Calculated properties

## Ti2PbBaO6 (space group P4mm, no. 99)
HSE results
computed Eg: 3.14 eV

## Zr2TiO6 (space group P-3m1, no. 164), in the HfZr2O6 lattice
HSEsol results
computed Eg: 3.27 eV

## NbTiO4 (space group P-4m2, no. 115), under 1.5 GPa pressure
GGA-PBEsol results
computed Eg: 0.00 eV

## GaSBr (space group Pmmn)
LDA+U results
computed Eg: 1.26 eV

## ordered W0.5Mo0.5Te2 (space group P21/m, no. 11), ε_biax = +1.6% in the (001) plane, all other strains zero
GGA-PBEsol results
computed Eg: 0.00 eV

## ordered Ga0.25Al0.75As (space group Pm, no. 6), +1.5% shear, axes [001] and [100]
HSE06@PBE results
computed Eg: 1.74 eV
experimental value: unstrained Ga0.25Al0.75As (alloy, F-43m): band gap 2.0 eV (300 K, indirect, Schottky barrier photoresponse)

## ordered AlP0.5As0.5 (space group P-4m2, no. 115), in the Ga2PAs lattice
GW (G0W0 from PBE) results
computed Eg: 1.88 eV

## titania (space group P6222, no. 180), (11-20) biaxial strain, ε = -3%
revPBE results
computed Eg: 3.53 eV
experimental value: unstrained TiO2 (phase not stated): band gap 3.0 eV (bulk)

## PdHg2Zn (space group Pmm2)
optB88-vdW results
computed Eg: 0.00 eV

## 3R-tungsten disulphide (space group R3m, no. 160), +1.2% shear, axes [1-100] and [0001]
LDA results
computed Eg: 0.79 eV
experimental value: unstrained WS2 (3R, R3m): optical gap 2.07 eV

## SnCuAg2 (space group P21/m, no. 11)
SCAN results
computed Eg: 0.00 eV

## TlMnF3 (space group Pm-3m)
r2SCANh results
computed Eg: 3.90 eV